[ωB97M-V//ωB97X-D3(BJ)] gaseous RhCp(SMe2)⁺, cation of: (cyclopentadienyl)(dimethyl sulfide)rhodium: spin multiplicity of the ground state = 2
[ωB97M-V//ωB97X-D3(BJ)] gaseous RuO2(OH)⁻, anion of: hydroxodioxoruthenium: spin multiplicity of the ground state = 1